- KNiO6I (space group P312, #149), uniaxial [0001] strain of +1.2%: DFT-r2SCAN (remark: doubtful) effective mass of electrons 4.00 m0